Simulation summary

1. monoclinic HfO2 (P21/c), vacancy of O next to interstitial H, on the O site with 3 Hf neighbours at a mean 2.08 Å, net spin 1 μB at charge 0 and 0 μB at charge -1, in a metastable form at charge -1: DD-r²SCAN (remark: one charge is never the lowest (negative U); the host also self-traps holes; such values missed their lab check) E$_{em}$ for hole capture at q = -1 (vertical, if radiative) 4.01 eV